Calculated properties

Sr4SbTe2Cl in I4/mmm, no. 139 | DFT (PBEsol) | stiffness matrix element C13 10.60 GPa | stiffness matrix element C33 61.23 GPa | stiffness matrix element C44 13.74 GPa | Poisson's ratio from the Hill-averaged bulk and shear moduli 0.243 | aggregate compressional wave velocity VP 3.594 km/s | isotropic aggregate VS 2.094 km/s
RbAuF6 in R-3m | DFT (LDA) | stiffness matrix element C13 16.17 GPa | stiffness matrix element C33 69.24 GPa | stiffness matrix element C44 1.29 GPa | Poisson's ratio from the Hill-averaged bulk and shear moduli 0.392 | aggregate compressional wave velocity VP 2.953 km/s | isotropic aggregate VS 1.243 km/s